Relaxed structures from a DFT study of these cases:
- an N vacancy with added H near the interface of Si3N4 on the polar faces of GaN
- an N vacancy near the interface of Si3N4 on the polar faces of GaN

They can include metastable forms and reference structures, such as a clean host or a free molecule. Learned potentials proposed many of the starting structures, and made any amorphous part.

A periodic cell (Ga75H22N145Si50, charge +1, net moment 1 μB), relaxed in r2SCAN:
292
Lattice="11.4786 0 0 -0.4415 11.4701 0 -0.2932 -0.2245 23.9293" pbc="T T T"
H 7.231 10.301 0.021
N 10.169 1.227 0.451
N 0.029 6.606 0.57
N 9.188 4.398 0.693
N 1.692 0.424 0.829
N 6.999 1.958 0.79
N 3.852 2.706 0.837
N 0.769 3.554 0.842
N 6.134 4.977 0.772
N 2.168 8.847 0.836
N 10.542 9.625 0.784
N 4.308 11.084 0.779
N 3.057 5.769 0.852
N 8.307 7.349 0.921
N 5.265 8.072 0.893
N 7.421 10.397 1.008
Ga 8.739 2.491 1.263
Ga 9.236 10.963 1.321
Ga 0.412 1.666 1.37
Ga 5.701 3.163 1.416
Ga 10.953 4.854 1.439
Ga 4.749 6.257 1.419
Ga 1.79 7.02 1.381
Ga 10.133 7.836 1.363
Ga 0.844 10.177 1.388
Ga 6.536 0.269 1.455
Ga 3.375 0.894 1.456
Ga 2.593 4.079 1.467
Ga 7.849 5.556 1.468
Ga 3.918 9.331 1.494
Ga 6.999 8.608 1.559
N 0.358 1.735 3.338
N 8.796 2.501 3.272
N 10.105 7.842 3.316
N 9.22 10.933 3.296
N 6.533 0.194 3.401
N 3.474 0.944 3.402
N 5.656 3.256 3.369
N 2.572 3.999 3.406
N 10.968 4.825 3.35
N 7.875 5.547 3.383
N 4.811 6.313 3.384
N 1.692 7.084 3.356
N 3.908 9.361 3.41
N 0.814 10.119 3.359
N 7.002 8.608 3.46
Ga 1.683 0.444 3.99
Ga 10.092 1.232 3.992
Ga 7.012 1.992 3.964
Ga 3.901 2.73 4.028
Ga 0.806 3.503 4.003
Ga 9.209 4.264 3.989
Ga 6.1 5.028 4.021
Ga 3.023 5.802 3.991
Ga -0.053 6.598 4.022
Ga 8.349 7.332 4.021
Ga 2.12 8.859 4.023
Ga 10.531 9.644 3.978
Ga 7.456 10.423 4.006
Ga 5.227 8.08 4.057
Ga 4.343 11.153 4.055
N 7.004 1.987 5.93
N 9.211 4.276 5.936
N 10.526 9.646 5.936
N 1.684 0.455 5.959
N 10.091 1.223 5.953
N 3.898 2.743 5.976
N 0.806 3.51 5.955
N 6.11 5.035 5.96
N 3.017 5.806 5.951
N -0.07 6.583 5.966
N 8.338 7.345 5.959
N 5.221 8.095 5.988
N 2.125 8.874 5.969
N 7.451 10.412 5.956
N 4.339 11.158 5.997
Ga 6.556 0.207 6.594
Ga 3.442 0.965 6.616
Ga 0.378 1.73 6.621
Ga 8.761 2.492 6.58
Ga 5.67 3.246 6.587
Ga 2.573 4.024 6.599
Ga 10.976 4.789 6.591
Ga 7.878 5.554 6.564
Ga 4.779 6.302 6.6
Ga 1.707 7.086 6.597
Ga 10.097 7.878 6.603
Ga 6.997 8.624 6.575
Ga 3.889 9.369 6.61
Ga 0.805 10.15 6.62
Ga 9.213 10.911 6.605
N 8.756 2.501 8.53
N 5.661 3.244 8.537
N 10.986 4.795 8.544
N 7.871 5.571 8.501
N 4.779 6.296 8.547
N 1.708 7.093 8.54
N 6.984 8.627 8.518
N 6.542 0.196 8.555
N 3.438 0.969 8.57
N 0.388 1.73 8.593
N 2.571 4.024 8.557
N 10.098 7.907 8.554
N 3.881 9.356 8.55
N 0.811 10.151 8.593
N 9.211 10.912 8.565
Ga 9.197 4.305 9.118
Ga -0.064 6.606 9.139
Ga 8.321 7.36 9.122
Ga 5.223 8.088 9.145
Ga 10.084 1.232 9.182
Ga 6.989 1.985 9.168
Ga 3.892 2.753 9.201
Ga 0.827 3.516 9.235
Ga 6.117 5.026 9.151
Ga 3.007 5.806 9.197
Ga 2.124 8.863 9.225
Ga 7.441 10.395 9.174
Ga 4.309 11.142 9.159
Ga 1.703 0.444 9.28
Ga 10.539 9.682 9.278
N 9.185 4.349 11.043
N 8.32 7.386 11.042
N 10.065 1.254 11.12
N 6.989 1.971 11.135
N 6.123 5.001 11.105
N 2.997 5.81 11.145
N -0.076 6.645 11.064
N 5.224 8.059 11.089
N 7.431 10.39 11.14
N 4.266 11.096 11.095
N 3.89 2.761 11.155
N 0.818 3.532 11.237
N 2.128 8.838 11.192
N 1.717 0.43 11.274
N 10.546 9.747 11.314
Ga 10.947 4.871 11.637
Ga 6.477 0.157 11.657
Ga 8.769 2.569 11.676
Ga 5.663 3.229 11.745
Ga 7.856 5.627 11.702
Ga 4.785 6.265 11.718
Ga 10.066 7.908 11.727
Ga 6.974 8.596 11.714
Ga 3.911 9.295 11.749
Ga 3.495 0.972 11.842
Ga 0.346 1.715 11.845
Ga 1.663 7.05 11.813
Ga 9.127 11.012 11.844
Ga 2.598 4.053 11.899
Ga 0.907 10.108 12.012
H 3.838 1.14 13.426
H 0.216 1.503 13.388
N 6.129 -0.016 13.486
N 8.947 2.955 13.532
N 10.768 5.204 13.577
N 8.048 5.768 13.625
N 4.98 6.121 13.626
N 9.948 7.825 13.632
N 6.931 8.289 13.618
N 1.379 7.097 13.747
N 5.589 3.15 13.829
N 2.953 4.248 13.773
N 3.999 8.689 13.78
N 9.058 0.016 13.865
H -0.032 4.543 13.981
N 1.5 9.769 13.999
H 6.558 3.407 14.052
Si 9.127 4.574 14.065
Si 8.347 7.409 14.147
Si -0.257 6.841 14.234
Si 5.431 7.634 14.237
H 4.194 9.628 14.161
Si 4.55 4.642 14.34
H 0.41 2.639 14.398
H 9.343 10.99 14.44
Si 5.607 1.338 14.477
Si 2.34 8.316 14.492
Si 7.001 11.171 14.525
Si 8.845 1.71 14.679
N 0.54 3.354 15.123
N 7.258 1.361 15.232
Si 2.166 3.86 15.22
Si 0.814 10.471 15.327
N 1.548 0.663 15.585
N 9.194 4.322 15.735
N 10.575 10.668 15.668
N 4.728 0.52 15.828
N 3.327 2.703 15.833
N 10.089 1.825 15.897
N 8.388 7.809 15.866
N 6.732 10.242 15.903
N -0.414 6.801 15.993
N 5.566 7.76 15.958
Si 10.598 3.439 16.14
N 4.702 4.795 16.078
Si -0.095 0.807 16.277
Si 3.063 1.124 16.264
N 1.947 5.226 16.334
N 2.728 8.013 16.253
H 9.025 5.105 16.35
Si 6.98 8.624 16.441
Si 5.529 11.145 16.834
Si 9.74 7.575 16.875
Si 4.515 3.299 16.956
N 1.041 9.75 16.955
H 6.491 2.182 17.102
Si 0.483 5.694 17.05
Si 4.272 7.958 17.069
Si 3.428 5.335 17.178
Si -0.567 10.207 17.296
H 4.651 10.091 17.45
N 11.091 4.202 17.572
N 5.697 2.363 17.721
Si 1.698 8.407 17.698
H 6.878 6.04 17.84
N 2.669 1.273 17.928
N -0.183 0.325 18.002
N 10.134 8.917 17.966
N 9.455 6.416 18.084
N 3.989 6.604 18.135
N 7.064 8.829 18.147
N 7.035 0.257 18.202
N 3.459 3.949 18.174
H 2.213 0.482 18.356
N 0.749 6.914 18.402
H 8.762 2.195 18.791
Si 7.982 5.995 18.816
Si 2.685 2.666 18.928
Si 7.414 10.396 18.903
Si 10.126 3.929 19.049
Si 5.967 1.295 19.163
N 9.708 2.255 19.161
Si 10.664 6.608 19.297
Si 10.385 0.713 19.448
N 8.424 4.45 19.392
N 2.062 8.754 19.43
N 9.004 10.697 19.565
Si 6.523 8.145 19.697
Si 10.105 9.319 19.7
Si 4.311 6.245 19.825
N 5.022 -0.078 19.922
N 1.313 2.996 19.965
N -0.381 5.089 19.953
N 3.848 2.287 20.113
N 5.457 4.896 20.159
N 7.547 6.899 20.23
Si 1.692 7.253 20.219
N 4.913 7.915 20.242
N 9.984 7.763 20.332
N 6.666 9.764 20.324
N 6.437 2.484 20.377
N 2.593 5.815 20.36
N 2.175 0.313 20.504
Si 7.152 4.044 20.46
Si 1.181 4.619 20.633
N -0.014 9.895 20.638
Si 1.729 10.066 20.598
Si 3.818 0.723 20.783
Si 4.921 3.362 20.755
Si 4.816 9.739 20.806
Si 1.157 1.581 21.072
H -0.364 10.735 21.123
N 11.019 0.927 21.161
Si 8.744 7.364 21.467
H 0.216 8.254 21.634
N 0.74 7.376 21.702
N 3.165 9.869 21.662
Si 7.294 10.092 21.925
N 8.378 0.283 22.16
N 7.373 4.312 22.189
N 0.763 4.804 22.319
N 9.571 6.001 22.347
N 8.265 8.752 22.298
N 4.533 3.631 22.409
N 5.553 10.13 22.408
H 7.584 0.81 22.546
N 4.111 0.928 22.461
Si 9.817 1.248 22.524
N 1.701 2.295 22.542
N 10.129 3.025 22.518
H 5.496 6.113 22.565
Si -0.166 6.201 22.708
Si 8.977 4.38 22.854
Si 3.454 2.393 23.048
Si 5.792 4.72 22.959
Si 4.075 10.819 22.966
Si 0.391 3.329 23.055
H 1.93 8.614 23.744
H 10.17 9.384 23.693
H 7.961 7.27 23.84
H 5.009 7.899 23.802

A periodic cell (Ga75H22N145Si50, charge +1, net moment 1 μB), relaxed in r2SCAN:
292
Lattice="11.4786 0 0 -0.4415 11.4701 0 -0.2932 -0.2245 23.9293" pbc="T T T"
H 7.191 10.316 0.022
N 10.172 1.231 0.453
N 9.175 4.391 0.701
N 0.004 6.57 0.653
N 1.693 0.421 0.829
N 6.998 1.956 0.79
N 3.854 2.715 0.841
N 0.766 3.553 0.849
N 6.126 4.979 0.766
N 10.54 9.614 0.788
N 4.32 11.093 0.805
N 3.045 5.774 0.855
N 8.298 7.348 0.918
N 5.256 8.075 0.891
N 2.161 8.842 0.863
N 7.419 10.398 1.004
Ga 8.738 2.487 1.262
Ga 9.236 10.96 1.31
Ga 0.413 1.665 1.367
Ga 5.702 3.165 1.415
Ga 4.74 6.259 1.415
Ga 1.779 7.017 1.408
Ga 10.118 7.831 1.384
Ga 0.837 10.176 1.39
Ga 6.541 0.272 1.472
Ga 3.374 0.899 1.456
Ga 2.587 4.081 1.47
Ga 10.936 4.829 1.469
Ga 7.84 5.556 1.466
Ga 3.912 9.335 1.499
Ga 6.993 8.609 1.551
N 0.352 1.73 3.337
N 8.788 2.495 3.271
N 10.092 7.837 3.329
N 9.213 10.929 3.288
N 6.529 0.191 3.411
N 3.466 0.942 3.403
N 5.65 3.252 3.368
N 2.563 3.994 3.408
N 10.956 4.81 3.372
N 7.866 5.542 3.38
N 4.802 6.309 3.379
N 1.682 7.077 3.374
N 3.9 9.358 3.414
N 0.804 10.116 3.361
N 6.993 8.604 3.453
Ga 1.675 0.44 3.987
Ga 10.085 1.226 3.985
Ga 7.006 1.99 3.965
Ga 3.895 2.726 4.024
Ga 0.798 3.493 4.006
Ga 9.194 4.256 3.992
Ga 6.091 5.025 4.015
Ga 3.017 5.796 3.992
Ga -0.066 6.588 4.028
Ga 8.336 7.327 4.02
Ga 5.22 8.076 4.05
Ga 2.111 8.855 4.021
Ga 10.52 9.641 3.976
Ga 7.452 10.416 4.001
Ga 4.335 11.15 4.053
N 10.08 1.215 5.946
N 6.993 1.98 5.928
N 9.195 4.267 5.935
N 3.006 5.796 5.949
N 10.512 9.639 5.93
N 7.442 10.404 5.949
N 1.673 0.448 5.956
N 3.887 2.735 5.974
N 0.794 3.5 5.955
N 6.099 5.027 5.952
N -0.086 6.573 5.969
N 8.323 7.334 5.955
N 5.211 8.087 5.98
N 2.112 8.866 5.965
N 4.328 11.151 5.995
Ga 6.548 0.198 6.581
Ga 3.429 0.956 6.607
Ga 0.363 1.722 6.613
Ga 8.751 2.484 6.575
Ga 5.66 3.24 6.577
Ga 2.56 4.016 6.591
Ga 10.96 4.777 6.587
Ga 7.865 5.545 6.56
Ga 4.769 6.293 6.59
Ga 1.693 7.077 6.587
Ga 10.08 7.871 6.595
Ga 6.986 8.616 6.565
Ga 3.877 9.358 6.596
Ga 0.791 10.14 6.606
Ga 9.202 10.904 6.599
N 6.533 0.185 8.543
N 8.744 2.49 8.521
N 5.649 3.237 8.527
N 2.553 4.013 8.547
N 10.964 4.776 8.537
N 7.855 5.557 8.494
N 4.768 6.283 8.532
N 1.69 7.08 8.527
N 10.076 7.899 8.541
N 6.972 8.618 8.504
N 3.867 9.342 8.534
N 3.422 0.956 8.57
N 0.368 1.72 8.586
N 0.791 10.137 8.574
N 9.199 10.905 8.557
Ga 9.174 4.292 9.122
Ga 6.105 5.019 9.148
Ga -0.089 6.591 9.114
Ga 8.301 7.345 9.112
Ga 5.213 8.074 9.126
Ga 4.306 11.121 9.124
Ga 1.669 0.426 9.248
Ga 10.064 1.224 9.181
Ga 6.979 1.977 9.151
Ga 3.88 2.752 9.17
Ga 0.809 3.507 9.227
Ga 2.995 5.797 9.178
Ga 2.106 8.852 9.206
Ga 7.432 10.381 9.162
Ga 10.523 9.67 9.269
N 9.151 4.327 11.047
N -0.116 6.624 11.027
N 8.29 7.368 11.026
N 10.047 1.246 11.119
N 6.977 1.96 11.107
N 3.877 2.746 11.14
N 6.104 4.989 11.101
N 2.986 5.796 11.119
N 5.216 8.046 11.058
N 7.421 10.378 11.126
N 4.264 11.075 11.076
N 0.801 3.52 11.227
N 2.108 8.827 11.159
N 1.683 0.404 11.258
N 10.529 9.735 11.295
Ga 6.482 0.153 11.623
Ga 3.463 0.947 11.642
Ga 10.915 4.855 11.625
Ga 8.746 2.551 11.694
Ga 5.661 3.217 11.731
Ga 7.834 5.62 11.723
Ga 4.769 6.263 11.709
Ga 10.033 7.895 11.701
Ga 6.957 8.584 11.707
Ga 3.894 9.263 11.728
Ga 0.324 1.708 11.84
Ga 1.627 7.03 11.754
Ga 9.117 10.998 11.841
Ga 2.578 4.054 11.886
Ga 0.885 10.069 12.028
H 3.849 1.153 13.437
H 0.215 1.478 13.379
N 6.139 0.049 13.458
N 10.711 5.175 13.546
N 8.87 2.918 13.561
N 4.983 6.13 13.612
N 9.907 7.827 13.591
N 6.916 8.321 13.61
N 2.976 4.225 13.743
N 8.016 5.772 13.652
N 1.322 7.061 13.652
N 3.991 8.686 13.688
N 5.543 3.08 13.787
N 9.036 0.008 13.851
H -0.074 4.533 13.959
N 1.483 9.731 13.964
H 6.523 3.205 14.063
Si 9.08 4.553 14.082
H 4.134 9.602 14.136
Si -0.306 6.827 14.174
Si 8.322 7.431 14.167
Si 5.416 7.656 14.239
Si 5.194 1.242 14.279
Si 4.576 4.632 14.299
H 0.416 2.634 14.368
Si 2.327 8.246 14.402
H 9.295 10.955 14.431
Si 6.971 11.159 14.512
Si 8.876 1.676 14.726
N 0.547 3.364 15.076
Si 2.169 3.86 15.189
Si 0.853 10.398 15.35
N 7.32 1.318 15.377
N 1.581 0.609 15.581
N 9.19 4.279 15.748
N 10.614 10.617 15.7
N 4.724 0.513 15.82
N 3.307 2.667 15.796
N 10.155 1.798 15.884
N 11.01 6.775 15.904
N 5.538 7.852 15.94
N 8.366 7.882 15.873
N 4.753 4.748 16.034
N 2.728 7.909 16.049
N 6.745 10.378 15.98
Si 10.627 3.424 16.129
Si -0.057 0.755 16.278
Si 3.068 1.088 16.275
N 1.99 5.193 16.309
H 9.065 5.077 16.358
Si 6.938 8.732 16.45
Si 6.448 0.515 16.666
Si 4.513 3.252 16.869
Si 9.746 7.599 16.856
Si 0.506 5.728 16.966
Si 4.162 8.035 16.998
N 1.109 9.684 16.975
Si 3.49 5.348 17.138
Si -0.484 10.169 17.333
N -0.35 4.208 17.538
N 5.756 2.191 17.562
H 6.592 2.779 17.653
Si 1.808 8.307 17.723
H 4.428 9.3 17.727
N 2.713 1.279 17.938
H 6.915 6.077 17.856
N -0.12 0.317 18.014
N 10.157 8.923 18.005
N 3.55 3.94 18.142
N 9.499 6.43 18.069
N 4.079 6.62 18.08
N 0.756 6.898 18.234
N 7.076 8.855 18.162
N 7.104 0.321 18.3
H 2.325 0.473 18.409
Si 8.04 6.035 18.809
Si 2.74 2.683 18.922
Si 7.45 10.4 18.916
Si 10.162 3.963 19.008
N 9.753 2.281 19.122
H 8.745 2.252 19.224
Si 10.797 6.644 19.218
Si 5.949 1.243 19.255
Si 10.418 0.723 19.428
N 8.444 4.472 19.385
N 9.037 10.71 19.578
Si 6.561 8.169 19.701
N 1.965 8.726 19.694
Si 4.326 6.305 19.78
Si 10.15 9.323 19.756
N -0.343 5.113 19.928
N 5.027 -0.114 19.965
N 1.402 3.044 19.984
N 3.93 2.249 20.074
N 5.464 4.93 20.15
N 7.605 6.933 20.232
N 4.941 7.941 20.248
N 6.459 2.538 20.32
N 10.11 7.734 20.344
N 6.694 9.782 20.344
N 2.18 0.323 20.54
Si 7.162 4.109 20.451
N 2.619 5.911 20.458
Si 1.188 4.677 20.633
Si 4.935 3.389 20.741
Si 1.865 7.408 20.716
Si 1.672 10.08 20.735
Si 3.823 0.71 20.814
Si 4.841 9.729 20.848
N -0.072 9.941 20.812
Si 1.175 1.62 21.074
N 11.032 0.985 21.158
H -0.431 10.809 21.225
Si 8.826 7.375 21.45
N 3.185 9.884 21.756
H 0.219 8.313 21.897
Si 7.346 10.102 21.929
N 0.757 7.446 22.03
N 8.399 0.305 22.16
N 7.374 4.33 22.187
N 0.762 4.827 22.332
N 8.347 8.774 22.276
N 4.535 3.643 22.392
N 9.581 6.005 22.383
N 5.595 10.136 22.438
N 4.14 0.946 22.479
Si 9.836 1.271 22.522
N 10.133 3.044 22.533
H 7.615 0.805 22.6
N 1.715 2.315 22.554
H 5.491 6.128 22.565
Si -0.184 6.189 22.813
Si 8.977 4.388 22.863
Si 5.791 4.734 22.953
Si 4.112 10.834 22.999
Si 3.462 2.407 23.054
Si 0.398 3.346 23.06
H 10.157 9.365 23.696
H 7.971 7.26 23.834
H 4.999 7.906 23.801
H 1.909 8.594 23.772

A periodic cell (Ga75H22N145Si50), relaxed in r2SCAN:
292
Lattice="11.4786 0 0 -0.4415 11.4701 0 -0.2932 -0.2245 23.9293" pbc="T T T"
H 7.185 10.325 0.043
N 10.169 1.231 0.456
N 0.027 6.618 0.554
N 9.181 4.398 0.696
N 1.693 0.434 0.842
N 6.999 1.965 0.802
N 0.764 3.562 0.845
N 6.128 4.984 0.77
N 2.17 8.858 0.832
N 10.542 9.633 0.78
N 4.316 11.105 0.825
N 3.845 2.722 0.853
N 3.055 5.779 0.864
N 8.302 7.355 0.926
N 5.262 8.082 0.897
N 7.417 10.409 1.023
Ga 8.745 2.497 1.258
Ga 10.132 7.838 1.344
Ga 9.235 10.97 1.311
Ga 0.406 1.676 1.366
Ga 5.698 3.174 1.414
Ga 10.95 4.87 1.424
Ga 4.748 6.266 1.415
Ga 1.78 7.03 1.362
Ga 0.842 10.184 1.381
Ga 6.539 0.282 1.481
Ga 3.373 0.91 1.467
Ga 2.582 4.09 1.468
Ga 7.846 5.562 1.458
Ga 3.916 9.34 1.498
Ga 6.999 8.616 1.556
N 0.352 1.74 3.339
N 8.793 2.504 3.273
N 10.962 4.83 3.341
N 1.685 7.089 3.347
N 10.101 7.846 3.306
N 9.217 10.937 3.292
N 6.532 0.201 3.422
N 3.468 0.952 3.413
N 5.652 3.261 3.371
N 2.565 4.004 3.408
N 7.87 5.55 3.376
N 4.809 6.318 3.382
N 3.904 9.365 3.415
N 0.81 10.124 3.356
N 6.998 8.613 3.46
Ga 1.675 0.45 3.986
Ga 10.087 1.234 3.988
Ga 7.011 2.002 3.967
Ga 3.897 2.739 4.027
Ga 0.797 3.509 3.995
Ga 9.204 4.269 3.98
Ga 6.098 5.033 4.015
Ga 3.017 5.809 3.977
Ga -0.06 6.602 4.012
Ga 8.346 7.334 4.01
Ga 2.114 8.861 4.014
Ga 10.525 9.645 3.967
Ga 7.457 10.425 4.005
Ga 5.226 8.084 4.052
Ga 4.338 11.159 4.056
N 6.999 1.991 5.934
N 0.797 3.511 5.948
N 9.202 4.276 5.928
N 3.011 5.806 5.939
N 8.332 7.341 5.948
N 10.515 9.646 5.924
N 1.676 0.458 5.957
N 10.083 1.223 5.951
N 3.892 2.746 5.977
N 6.107 5.034 5.954
N -0.082 6.581 5.957
N 5.22 8.095 5.982
N 2.117 8.873 5.96
N 7.449 10.413 5.954
N 4.334 11.161 5.998
Ga 6.557 0.208 6.586
Ga 3.434 0.967 6.609
Ga 0.367 1.734 6.615
Ga 8.758 2.495 6.58
Ga 5.665 3.25 6.585
Ga 2.562 4.027 6.59
Ga 10.964 4.785 6.584
Ga 7.874 5.554 6.563
Ga 4.774 6.299 6.586
Ga 1.697 7.082 6.582
Ga 10.086 7.878 6.593
Ga 6.998 8.623 6.567
Ga 3.884 9.366 6.593
Ga 0.793 10.148 6.603
Ga 9.209 10.91 6.606
N 6.545 0.194 8.547
N 8.75 2.5 8.527
N 5.654 3.245 8.536
N 2.557 4.021 8.548
N 10.967 4.779 8.533
N 7.865 5.566 8.5
N 4.774 6.287 8.526
N 1.692 7.081 8.52
N 10.08 7.906 8.538
N 6.988 8.625 8.505
N 3.879 9.352 8.528
N 3.429 0.967 8.573
N 0.373 1.732 8.588
N 0.793 10.145 8.568
N 9.207 10.91 8.565
Ga 9.182 4.3 9.139
Ga -0.091 6.594 9.112
Ga 8.312 7.352 9.134
Ga 5.228 8.077 9.117
Ga 4.317 11.133 9.124
Ga 1.674 0.433 9.246
Ga 10.07 1.23 9.189
Ga 6.987 1.987 9.164
Ga 3.883 2.765 9.183
Ga 0.813 3.519 9.239
Ga 6.114 5.028 9.159
Ga 3.003 5.804 9.182
Ga 2.113 8.857 9.189
Ga 7.439 10.387 9.177
Ga 10.53 9.67 9.283
N -0.13 6.62 11.017
N 8.304 7.372 11.05
N 5.241 8.048 11.037
N 10.055 1.247 11.126
N 6.985 1.973 11.12
N 9.159 4.331 11.065
N 6.114 4.998 11.108
N 2.996 5.805 11.121
N 2.121 8.829 11.125
N 7.427 10.386 11.144
N 4.28 11.094 11.073
N 1.69 0.411 11.248
N 3.878 2.763 11.157
N 0.807 3.531 11.239
N 10.54 9.73 11.31
Ga 6.491 0.167 11.648
Ga 3.467 0.955 11.636
Ga 8.758 2.554 11.715
Ga 10.919 4.865 11.66
Ga 4.782 6.281 11.72
Ga 1.612 7.037 11.722
Ga 10.048 7.891 11.749
Ga 6.966 8.586 11.733
Ga 3.913 9.27 11.692
Ga 0.334 1.714 11.848
Ga 5.666 3.231 11.751
Ga 7.841 5.624 11.755
Ga 2.578 4.077 11.92
Ga 9.129 10.999 11.858
Ga 0.913 10.068 12.026
H 3.828 1.16 13.443
H 0.231 1.478 13.383
N 6.152 0.105 13.486
N 8.911 2.907 13.579
N 10.72 5.172 13.587
N 5.013 6.154 13.616
N 1.275 7.079 13.589
N 9.913 7.808 13.642
N 6.926 8.32 13.635
N 4.03 8.726 13.595
N 8.025 5.758 13.685
N 5.527 3.103 13.8
N 2.953 4.289 13.784
N 9.054 0.006 13.876
N 1.56 9.739 13.904
H -0.069 4.521 13.997
H 6.505 3.22 14.087
Si 9.098 4.542 14.114
H 4.115 9.636 14.065
Si -0.288 6.821 14.242
Si 8.321 7.426 14.207
Si 5.156 1.27 14.291
Si 4.564 4.679 14.322
Si 5.393 7.699 14.258
Si 2.368 8.188 14.327
H 0.441 2.614 14.422
H 9.297 10.925 14.439
Si 6.979 11.202 14.546
Si 8.919 1.679 14.762
N 0.552 3.365 15.106
Si 2.156 3.895 15.241
Si 0.965 10.421 15.296
N 7.369 1.346 15.421
N 1.6 0.648 15.536
N 10.73 10.533 15.71
N 4.727 0.546 15.844
N 3.337 2.701 15.785
N 9.207 4.241 15.774
N 2.889 7.595 15.756
N 10.2 1.76 15.926
N 8.372 7.889 15.909
N -0.43 6.772 16.005
N 5.531 7.939 15.971
N 6.768 10.412 16.01
N 4.754 4.779 16.052
Si 10.656 3.406 16.18
Si -0.027 0.682 16.3
Si 3.055 1.137 16.282
H 9.067 5.024 16.403
N 1.935 5.148 16.439
Si 6.947 8.761 16.472
Si 6.471 0.559 16.697
Si 4.533 3.274 16.884
Si 9.753 7.585 16.902
Si 4.039 7.947 16.887
N 1.343 9.717 16.884
Si 0.504 5.756 17.147
Si 3.474 5.365 17.156
Si -0.274 10.066 17.32
N 5.774 2.193 17.584
N 11.081 4.191 17.611
H 6.592 2.801 17.721
H 6.798 6.059 17.835
N 2.618 1.371 17.918
N -0.049 0.217 18.031
N 10.287 8.876 17.994
Si 2.663 9.431 17.97
N 9.39 6.407 18.087
N 4.041 6.637 18.093
N 3.59 3.945 18.157
N 7.041 8.859 18.184
N 7.127 0.325 18.338
H 3.188 10.746 18.327
H 2.147 0.6 18.368
N 0.615 6.731 18.604
H 8.763 2.049 18.751
Si 7.92 5.982 18.786
Si 2.716 2.728 18.932
Si 10.073 3.858 19.038
Si 7.444 10.379 18.954
N 9.708 2.167 19.106
Si 5.981 1.221 19.309
N 8.338 4.397 19.319
Si 10.439 0.646 19.424
Si 10.569 6.486 19.363
N 2.087 8.835 19.55
N 9.044 10.649 19.576
Si 6.506 8.146 19.71
Si 10.151 9.269 19.705
Si 4.253 6.278 19.795
N 5.061 -0.089 20.043
N 1.345 3.014 19.971
Si 1.591 7.237 19.993
N 3.85 2.266 20.123
N 10.925 4.947 20.076
N 5.426 4.916 20.175
N 7.498 6.864 20.237
N 2.561 5.825 20.295
N 9.92 7.731 20.34
N 4.89 7.947 20.258
N 6.403 2.521 20.37
N 6.679 9.755 20.372
Si 7.112 4.085 20.46
N 2.177 0.291 20.555
Si 1.128 4.634 20.616
Si 1.709 10.042 20.747
Si 3.808 0.719 20.837
Si 4.884 3.388 20.762
N -0.039 9.864 20.753
Si 4.818 9.703 20.894
Si 1.167 1.591 21.07
N 11.029 0.939 21.156
H -0.418 10.698 21.217
Si 8.704 7.347 21.479
N 0.707 7.334 21.614
H 0.177 8.208 21.578
N 3.178 9.886 21.785
Si 7.306 10.073 21.963
N 8.393 0.272 22.174
N 7.36 4.316 22.191
N 0.77 4.808 22.327
N 4.51 3.651 22.419
N 9.545 6 22.376
N 8.233 8.712 22.353
N 4.123 0.952 22.506
Si 9.83 1.252 22.508
N 10.122 3.022 22.534
N 5.574 10.132 22.476
H 7.61 0.785 22.6
N 1.697 2.297 22.555
H 5.49 6.133 22.576
Si -0.167 6.212 22.665
Si 8.971 4.383 22.851
Si 5.781 4.735 22.953
Si 4.093 10.843 23.016
Si 3.44 2.411 23.064
Si 0.387 3.339 23.052
H 1.941 8.63 23.74
H 10.177 9.388 23.688
H 7.958 7.295 23.845
H 5.005 7.915 23.806
